LiGa3As2Se2 (P-4m2) by r²SCAN+rVV10 -> ρ 4.79 g/cc, energy above the lowest-energy combination of other phases 13 meV per atom, E_coh per atom 3.51 eV/atom
Be2(NH3)B2N2F4 (P3) by r²SCAN+rVV10 -> ρ 1.83 g/cc, energy above the lowest-energy combination of other phases 24 meV per atom, E_coh per atom 5.23 eV/atom
PbSn5O12 (Cmmm) by r²SCAN+rVV10 -> ρ 7.45 g/cc, energy above the lowest-energy combination of other phases 7 meV per atom, E_coh per atom 4.83 eV/atom
Rb2NaSbSeS3 (Cm) by r²SCAN+rVV10 -> ρ 3.51 g/cc, energy above the lowest-energy combination of other phases 6 meV per atom, E_coh per atom 3.21 eV/atom
Ba3InN3 (P63/m) by r2SCAN meta-GGA -> ρ 5.59 g/cc, energy above the lowest-energy combination of other phases 149 meV per atom, E_coh per atom 3.77 eV/atom
GeSe (germanium(II) selenide) (C2/m) by r²SCAN+rVV10 -> ρ 4.79 g/cc, energy above the lowest-energy combination of other phases 43 meV per atom, E_coh per atom 3.57 eV/atom; vs experiment: GeSe (Pnma): cohesive energy 642 kJ/mol (heats of formation); GeSe (orthorhombic, Pnma): density 5.52 g/cm³
CsAu4Ga4 (I4/m) by r2SCAN meta-GGA -> ρ 10.03 g/cc, energy above the lowest-energy combination of other phases -10 meV per atom, E_coh per atom 3.18 eV/atom, density of states at the Fermi energy 0.19 per eV per atom
CaIr2P2 (I4/mmm) by r2SCAN meta-GGA -> ρ 10.33 g/cc, energy above the lowest-energy combination of other phases 172 meV per atom, E_coh per atom 5.47 eV/atom, density of states at the Fermi energy 0.39 per eV per atom
WAs2Te2 (P3m1) by r²SCAN+rVV10 -> ρ 7.52 g/cc, energy above the lowest-energy combination of other phases 30 meV per atom, E_coh per atom 3.92 eV/atom
CuWO4 (cupric tungstate) (P21/c) by r²SCAN+U -> ρ 5.80 g/cc, energy above the lowest-energy combination of other phases 71 meV per atom; vs experiment: CuWO4 (P-1): density 7.5 g/cm³ (298 K)
Li6Mg3CrSi2O12 (P1) by r²SCAN+U -> ρ 2.74 g/cc, energy above the lowest-energy combination of other phases 27 meV per atom
MgZnTe3 (Pnma) by r²SCAN+rVV10 -> ρ 5.47 g/cc, energy above the lowest-energy combination of other phases 41 meV per atom, E_coh per atom 2.80 eV/atom